According to r2SCAN, WCdN₂ (#194) has an E_f of -0.18 eV atom⁻¹.
According to r²SCAN+SOC, In₃AuZr₄ (#123) has an E_f of -0.48 eV atom⁻¹.